- FeSrBaO4 (Cmcm): DFT (r2SCAN) mean spins with what they induce (Fe) 3.85 μB